Within r2SCAN on r2SCAN+rVV10 geometries, a surface Mo atom (bonded to O and 10 Mo, and to O and C of the adsorbate; 1.1 Å below the adsorbate-free surface's top heavy atom) beside intact adsorbed Mo(CO)6 on Mo(110) with one threefold-site O atom per two top-layer Mo atoms (2×1 periodicity) (θ = 0.89 nm⁻²) (remark: at best metastable, as a reacted form is lower) is found to have a ground-state partial charge on Mo from Bader analysis of 0.66 e and a q_Bader(Mo) with the core hole (hole charge included) of 0.20 e.